Calculated properties

crystal & symmetry & system & theory & DOS within ~0.2 eV of E$_{F}$ [states/eV per atom] \\
\hline
BiCaSbZn & I4/mmm & -1% (100) biaxial strain & LDA & 0.179 \\